{"formula": "Mn2Ga5", "sg": "P4/mbm, No. 127", "case": "ε_biax = +3.6% in the (110) plane, all other strains zero", "xc": "PBEsol+DMFT", "largest lasting moment of a d shell in the paramagnet [μB]": 2.389, "largest instantaneous moment of a d shell [μB]": 2.892}
{"formula": "YCu2O4", "sg": "I41/a", "case": "+3% biaxial strain in the (001) plane", "xc": "PBEsol+DMFT", "largest lasting moment of a d shell in the paramagnet [μB]": 0.331, "largest instantaneous moment of a d shell [μB]": 0.864, "mass enhancement of the quasiparticles": 2.178}